Computed values

Task: estimate the r²SCAN result for Ti2RhAl (F-43m).
Answer: saturation magnetization 0.40 T and spin polarization ratio at the Fermi level 76 %